DFT results

With PBEsol, we obtain for an In-for-Mo substitution in Ir3 Mo1 in No. 194 (16.7% In doping) a density of states within about 0.4 eV of the Fermi energy of 0.514 states/eV per atom.